Computed values

According to r²SCAN, hexagonal In3IrLa3Si2 (P-62m) has a CIELAB lightness L* of 76, a CIELAB red-green coordinate a* of 3, a yellowness (b*) of -3 and a chroma C* of 4.